* 1L-PbI2 contacted by Mo (111): r²SCAN+rVV10 unrelaxed work of separation 0.755 J/m², spacing 2.008 Å, work function of the contact 4.140 eV, change of vacuum level on adding the sheet -0.438 eV
* 1L-ZrS2 contacted by Ni (111): r²SCAN+rVV10 unrelaxed work of separation 1.633 J/m², spacing 1.86 Å, work function of the contact 4.981 eV, change of vacuum level on adding the sheet 0.222 eV